* AgI$_4$Na$_3$ (#215): PBEsol energy of mixing ΔE$_{mix}$ (reference states: AgI and NaI, both in space group F$\bar{4}$3m) 6.966 meV/atom
* PtSe (P42/mmc), Sb substituting for Se, 1 in 16: LDA density of states within about 0.4 eV of the Fermi energy 0.475 states/eV per atom
* ordered Ge$_{0.3125}$Si$_{0.6875}$ (#6), neutral germanium vacancy (site 4 of 5), Ge-rich environment, 32 atoms per supercell: PET-OMAD-S (machine-learned potential) (remark: doubtful: the cell, or its vacuum, may be too small for this result) formation energy 2.5 eV
* ordered Hf$_{0.25}$Zr$_{0.75}$O$_2$ (#38): PBEsol calculated largest gap near E$_F$ 4.049 eV, calculated gap between the highest occupied and lowest unoccupied levels 4.049 eV
* ordered Mg$_{0.5}$Zn$_{0.5}$O (#156), neutral magnesium vacancy (site 1 of 3), vs. pure elements, 36 atoms/cell: optB88-vdW (remark: doubtful: it includes the strain energy of another functional's geometry) formation energy 9.1 eV
* Al$_5$As$_4$GaSb$_2$ (#8): WC (remark: doubtful: it includes the strain energy of another functional's geometry) energy of mixing ΔE$_{mix}$ (reference states: Al$_3$As$_2$Sb and Ga$_3$As$_2$Sb, both in space group Imm2) -2.812 meV/atom
* CuAu-I ordered InGaAs2 (P-4m2), neutral In-on-Ga antisite, 32-atom cell, from the pure elements: PBEsol (remark: doubtful: it includes the strain energy of another functional's geometry) formation energy 0.1 eV
* Hf$_2$Pd(100) surface (#139), slab thickness = 4.9 Å: r2SCAN+D3(BJ) WF 3.7 eV